Computed values

Formula  Space group  Functional  Result
Ba3PbCl4F4  P4mm, #99  DFT (r2SCAN)  ab-plane hole mass 2.6 mₑ
FrNiP3O9  R32  r2SCAN+U  ab-plane hole mass 17 mₑ; hole effective mass along the c axis 13 mₑ
KSrVSe4  P21/m, #11  r2SCAN+rVV10  effective mass of holes in the b direction 0.39 mₑ; hole mass 20° off [10−1] 2.2 mₑ; hole mass 4° off [101] 7.3 mₑ
PbMgNiO4  Imma, #74  r2SCAN+U  effective mass of holes in the a direction 0.72 mₑ; effective mass of holes in the b direction 45 mₑ